Computed values

## monoclinic (P21/c) HfO2 with Yb on 12.5% of the cation sites and compensating vacancies on 3.12% of the O sites, stress-free, one quasi-random Hf28Yb4O62 cell
GGA-PBEsol results
remark: not checked against measurements
mean optical permittivity: 4.79

## polar orthorhombic ZrO<sub>2</sub> (space group Pca2_1) with 9.38% of the cations replaced by Sc and 9.38% by V, stress-free, Zr<sub>26</sub>Sc<sub>3</sub>V<sub>3</sub>O<sub>64</sub> SQS supercell, one configuration
DFT-LDA results
remark: not checked against measurements
mean optical permittivity: 5.84